DFT results

- IrCo₃La₈ (Cm): DFT-r2SCAN electronic density of states at the Fermi level N(EF) 0.71 per eV per atom
- La2NiPd3As4 (P-4m2): DFT-r2SCAN electronic density of states at the Fermi level N(EF) 0.33 per eV per atom
- LiSr2Ge3 (Fddd): DFT-r2SCAN electronic density of states at the Fermi level N(EF) 0.16 per eV per atom
- Pt₈W (I4/mmm): DFT-r2SCAN electronic density of states at the Fermi level N(EF) 0.86 per eV per atom